DFT results

formula; symmetry; case; theory; remark; result
SrRuGa; P4/nmm; -; MACE-MPA-0 (machine-learned potential); -; "c44 17.98 GPa; Poisson's ratio (Voigt–Reuss–Hill average) 0.170; polycrystalline P-wave velocity 2.981 km/s; transverse acoustic velocity v_T in polycrystalline form 1.879 km/s; Debye temperature from elastic wave velocities 210.8 K"
Al1 Ga2 N3; I-4m2; -1.5% biaxial strain in the (110) plane; DFT (PBEsol); -; "elastic strain energy 4.559 meV/atom; direction-averaged in-plane stress σ_ip (positive for tension) -4.156 GPa"
Hg5 Se7 Zn2; I-4m2; -; PET-OMat-S (machine-learned potential); -; mean atomic volume 29 Å3/atom
Cd1 I1 Li1 Te1; R3m; -; PET-OMat-S+D3(BJ) (machine-learned potential); -; enthalpy of formation -0.9 eV per atom
ordered Cd0.5Hg0.5S; I-42d; -; PET-OMAD-S (machine-learned potential); -; mean atomic volume 25 Å3/atom
Fe1 Rh2 Ta3; P4/mmm; on the lattice of Hf3FeRh2; SevenNet-0 (machine-learned potential); "doubtful: it relaxed to a cell whose proportions differ from the given one's by over 8%; without LO-TO splitting"; highest-frequency Γ mode without LO–TO splitting 144 cm-1
Sb2 Se2 Te1; R3m; +0.5% uniaxial strain along [0001]; r2SCAN0; doubtful: the step to a band edge, which was taken from another method's bands, may not hold here; calculated min. direct gap 0.886 eV
Ti3Ga5; Pmmm; -; r2SCAN meta-GGA; -; enthalpy of formation -0.5 eV per atom
Al2 Co2 Pb1 Si1; Imma; -; rev-vdW-DF2; -; mean atomic volume 16 Å3/atom
F5 Fr1 Sr2; I4/mmm; -; r2SCAN meta-GGA; -; enthalpy of formation -3.7 eV per atom
NiCuIn4; P4/mmm; -; TM; -; calculated E_g 0.0 eV
ordered Hg0.5Cd0.5Se0.75Te0.25; Pm; +1.5% biaxial strain in the (100) plane, other dimensions held; r2SCAN meta-GGA; without LO-TO splitting; highest-frequency Γ mode without LO–TO splitting 175 cm-1